DFT results

DFT (PBEsol) gives orthorhombic LiCuO2 (lithium copper oxide) [Cmcm, No. 63] a ΔE (vs. C2/m phase) of 58.84 meV atom⁻¹.